- Ti2Al3Si (Pm): MACE-MPA-0 (machine-learned potential) energy of mixing from TiSi2 and TiAl2 in the Cmcm structure 27.95 meV/atom